First-principles data

AuAgS4 (P2/c), neutral Ag-on-Au antisite, 24-atom cell by DD-r²SCANH (remark: doubtful) => theoretical widest band gap in the vicinity of the Fermi level 0.430 eV
ordered Cd0.25Hg0.75S0.25Se0.75 (Amm2) by DFT-PBEsol => heat of formation -0.31 eV/atom
Cs3BAs2 (C2/c), (110) surface, 6.7 Å film by EV93 => theoretical minimum direct energy gap 0.588 eV
SnZrSr2O6 (C2/m), neutral strontium-site vacancy (V_{Sr}), 30-atom cell, from the pure elements by DFT (r2SCAN) => defect formation enthalpy ΔH_f 9.89 eV
La2Sc (R32), Sr substituting for La (next to 6 La and 6 Sc), 1 in 16 by hybrid DFT (HSE06) => N(E) within ~0.4 eV of E_F 1.272 states/eV per atom
W4VO12 (I4/mmm) by PBEsol+DMFT => long-time d-shell moment in the paramagnet (maximum over sites) 2.810 μ_B, largest instantaneous d-shell moment m_inst 2.922 μ_B
ordered Ba0.8Sr0.2Te (R-3m) by DFT-PBEsol => theoretical widest band gap in the vicinity of the Fermi level 1.448 eV, theoretical HOMO-LUMO energy gap ΔE_HL 1.448 eV
IrLaGeN (P4/nmm), (100) slab, 12.1 Å film by DFT-PBEsol => N(E) within ~0.2 eV of E_F 0.303 states/eV per atom